Calculated properties

1. Si in the Σ = 5 (310) symmetric tilt boundary of fcc Rh, tilt axis [001], on Rh sites, solute coverage 4.38 atoms/nm²: DFT-r2SCAN nearest-neighbor Si-Rh distance (shortest) 2.32 Å, Bader partial charge on the Si solute 1.06 e, solute-induced expansion normal to the boundary (relative to the clean boundary) -0.19 Å